DFT results

At the ωB97M-V/SMD//B3LYP-D4 level, the silicon nitride wet-etch step in which water, aided by HF, cleaves the Si-N bond of the model cluster Si(OH)3-N(SiH3)2 in aqueous solution (3 further explicit waters, etchant at 1 mol/L, associative path) (remark: this method missed its lab check; ωB97M-V's Si-N barriers are far below those from measured etch rates) shows an in vacuo electronic energy contribution to the free energy of activation at 25 °C of -4.0 kJ mol⁻¹, a continuum solvation contribution to ΔG‡ at 25 °C of 8.6 kJ mol⁻¹, a ΔZPE term of the free-energy barrier ΔG‡ at 25 °C of 15.9 kJ mol⁻¹, a thermal enthalpy term in the activation free energy at 25 °C of -4.0 kJ mol⁻¹ and a contribution of the entropy of activation to ΔG‡ at 25 °C (−TΔS‡) of 64.0 kJ mol⁻¹.
According to ωB97M-V/SMD//B3LYP-D4, F⁻-induced Si–Si bond scission in the silicon model cluster SiH2(OH)–SiH3 in water (3 further explicit waters, etchant at 1 mol/L, associative path) (remark: this method missed its lab check) has an in vacuo electronic energy contribution to the free energy of activation at 25 °C of -85.6 kJ mol⁻¹, a continuum solvation contribution to ΔG‡ at 25 °C of 73.0 kJ mol⁻¹, a ΔZPE term of the free-energy barrier ΔG‡ at 25 °C of 8.0 kJ mol⁻¹, a thermal enthalpy term in the activation free energy at 25 °C of -2.3 kJ mol⁻¹ and a contribution of the entropy of activation to ΔG‡ at 25 °C (−TΔS‡) of 55.2 kJ mol⁻¹.
According to ωB97M-V/SMD//B3LYP-D4, the aqueous cleavage of the Si-Si bond of Si(OSiH3)(SiH3)(OH)-SiH3 (a cluster model of silicon with oxygen) by F⁻ (3 further explicit waters, etchant at 1 mol/L, associative path) (remark: this method missed its lab check) has an in vacuo electronic energy contribution to the free energy of activation at 25 °C of -80.2 kJ mol⁻¹, a continuum solvation contribution to ΔG‡ at 25 °C of 55.0 kJ mol⁻¹, a ΔZPE term of the free-energy barrier ΔG‡ at 25 °C of 13.4 kJ mol⁻¹, a thermal enthalpy term in the activation free energy at 25 °C of -3.9 kJ mol⁻¹ and a contribution of the entropy of activation to ΔG‡ at 25 °C (−TΔS‡) of 64.2 kJ mol⁻¹.
According to ωB97M-V/SMD//B3LYP-D4, the aqueous cleavage of the B-O bond of [B(OH)3-OSiH3]⁻ (a cluster model of borosilicate glass) by HF with H3O⁺ (3 further explicit waters, etchant at 1 mol/L, its parts already together, dissociative path) (remark: this method missed its lab check) has an in vacuo electronic energy contribution to the free energy of activation at 25 °C of 47.5 kJ mol⁻¹, a continuum solvation contribution to ΔG‡ at 25 °C of -23.8 kJ mol⁻¹, a ΔZPE term of the free-energy barrier ΔG‡ at 25 °C of 0.5 kJ mol⁻¹, a thermal enthalpy term in the activation free energy at 25 °C of -4.1 kJ mol⁻¹ and a contribution of the entropy of activation to ΔG‡ at 25 °C (−TΔS‡) of 10.1 kJ mol⁻¹.
According to ωB97M-V/SMD//B3LYP-D4, the reaction SiF3-SiH3 + H2O (Si-Si cleavage, aqueous, Si cluster model) (3 further explicit waters, in pure water, associative path) (remark: this method missed its lab check) has an in vacuo electronic energy contribution to the free energy of activation at 25 °C of 133.6 kJ mol⁻¹, a continuum solvation contribution to ΔG‡ at 25 °C of -77.2 kJ mol⁻¹, a ΔZPE term of the free-energy barrier ΔG‡ at 25 °C of -0.7 kJ mol⁻¹, a thermal enthalpy term in the activation free energy at 25 °C of -1.0 kJ mol⁻¹ and a contribution of the entropy of activation to ΔG‡ at 25 °C (−TΔS‡) of 44.6 kJ mol⁻¹.
According to ωB97M-V/SMD//B3LYP-D4, the aqueous cleavage of the Si-N bond of Si(OH)3-NH2 (a cluster model of silicon nitride) by H2PO4⁻ (3 further explicit waters, etchant at 1 mol/L, associative path) (remark: this method missed its lab check; ωB97M-V's Si-N barriers are far below those from measured etch rates) has an in vacuo electronic energy contribution to the free energy of activation at 25 °C of 62.5 kJ mol⁻¹, a continuum solvation contribution to ΔG‡ at 25 °C of -33.4 kJ mol⁻¹, a ΔZPE term of the free-energy barrier ΔG‡ at 25 °C of -4.7 kJ mol⁻¹, a thermal enthalpy term in the activation free energy at 25 °C of -0.6 kJ mol⁻¹ and a contribution of the entropy of activation to ΔG‡ at 25 °C (−TΔS‡) of 2.9 kJ mol⁻¹.
At the ωB97M-V/SMD//B3LYP-D4 level, the aqueous oxidation of the Si-Si bond of SiHF-Si on an edge of a ten-atom cage cut from silicon and capped with H, as on a (100) face (a cluster model of silicon) by peracetic acid (3 further explicit waters, etchant at 1 mol/L, multistep oxidation) (remark: this method missed its lab check; a structure keeps a stray imaginary mode) shows an in vacuo electronic energy contribution to the free energy of activation at 25 °C of 50.4 kJ mol⁻¹, a continuum solvation contribution to ΔG‡ at 25 °C of -41.7 kJ mol⁻¹, a ΔZPE term of the free-energy barrier ΔG‡ at 25 °C of 1.0 kJ mol⁻¹, a thermal enthalpy term in the activation free energy at 25 °C of 1.0 kJ mol⁻¹ and a contribution of the entropy of activation to ΔG‡ at 25 °C (−TΔS‡) of 55.7 kJ mol⁻¹.
According to ωB97M-V/SMD//B3LYP-D4, the Si(OH)2O(SiH2O) ring + HF2⁻ reaction (aqueous, Si-O cleavage at Si(OH)2-O, strained SiO2 cluster model) (3 further explicit waters, etchant at 1 mol/L, associative path) (remark: this method missed its lab check) has an in vacuo electronic energy contribution to the free energy of activation at 25 °C of -124.9 kJ mol⁻¹, a continuum solvation contribution to ΔG‡ at 25 °C of 77.0 kJ mol⁻¹, a ΔZPE term of the free-energy barrier ΔG‡ at 25 °C of 10.6 kJ mol⁻¹, a thermal enthalpy term in the activation free energy at 25 °C of -2.9 kJ mol⁻¹ and a contribution of the entropy of activation to ΔG‡ at 25 °C (−TΔS‡) of 59.1 kJ mol⁻¹.
According to ωB97M-V/SMD//B3LYP-D4, OH⁻ attack on a Ge(OH)2F-SiH3 cluster representing SiGe with Ge–Si bond rupture in aqueous medium (3 further explicit waters, etchant at 1 mol/L, associative path) (remark: this method missed its lab check; ωB97M-V's barriers for Ge and SiGe are far above those from measured etch rates) has an in vacuo electronic energy contribution to the free energy of activation at 25 °C of 128.3 kJ mol⁻¹, a continuum solvation contribution to ΔG‡ at 25 °C of 8.6 kJ mol⁻¹, a ΔZPE term of the free-energy barrier ΔG‡ at 25 °C of -13.4 kJ mol⁻¹, a thermal enthalpy term in the activation free energy at 25 °C of 2.3 kJ mol⁻¹ and a contribution of the entropy of activation to ΔG‡ at 25 °C (−TΔS‡) of -8.4 kJ mol⁻¹.
At the ωB97M-V/SMD//B3LYP-D4 level, the aqueous cleavage of the Ge-Si bond of GeH(GeH3)2-SiH3 (a cluster model of SiGe) by HF (3 further explicit waters, etchant at 1 mol/L, direct path with no adduct) (remark: this method missed its lab check; ωB97M-V's barriers for Ge and SiGe are far above those from measured etch rates) shows an in vacuo electronic energy contribution to the free energy of activation at 25 °C of 224.6 kJ mol⁻¹, a continuum solvation contribution to ΔG‡ at 25 °C of -68.3 kJ mol⁻¹, a ΔZPE term of the free-energy barrier ΔG‡ at 25 °C of -6.3 kJ mol⁻¹, a thermal enthalpy term in the activation free energy at 25 °C of 3.3 kJ mol⁻¹ and a contribution of the entropy of activation to ΔG‡ at 25 °C (−TΔS‡) of 45.2 kJ mol⁻¹.
According to ωB97M-V/SMD//B3LYP-D4, NH2O⁻ attack on a Si(OSiH3)(OH)2-OSiH3 cluster representing SiO2 with Si–O bond rupture in aqueous medium (3 further explicit waters, etchant at 1 mol/L, associative path) (remark: this method missed its lab check) has an in vacuo electronic energy contribution to the free energy of activation at 25 °C of 53.0 kJ mol⁻¹, a continuum solvation contribution to ΔG‡ at 25 °C of 3.6 kJ mol⁻¹, a ΔZPE term of the free-energy barrier ΔG‡ at 25 °C of -2.1 kJ mol⁻¹, a thermal enthalpy term in the activation free energy at 25 °C of -2.2 kJ mol⁻¹ and a contribution of the entropy of activation to ΔG‡ at 25 °C (−TΔS‡) of 5.9 kJ mol⁻¹.
According to ωB97M-V/SMD//B3LYP-D4, Si-O bond breaking by H2SO4(aq) in SiO2 modeled as a Si(OSiH3)2F-OSiH3 cluster (3 further explicit waters, etchant at 1 mol/L, its parts already together, associative path) (remark: this method missed its lab check) has an in vacuo electronic energy contribution to the free energy of activation at 25 °C of -62.1 kJ mol⁻¹, a continuum solvation contribution to ΔG‡ at 25 °C of 61.1 kJ mol⁻¹, a ΔZPE term of the free-energy barrier ΔG‡ at 25 °C of 10.4 kJ mol⁻¹, a thermal enthalpy term in the activation free energy at 25 °C of -3.2 kJ mol⁻¹ and a contribution of the entropy of activation to ΔG‡ at 25 °C (−TΔS‡) of 69.0 kJ mol⁻¹.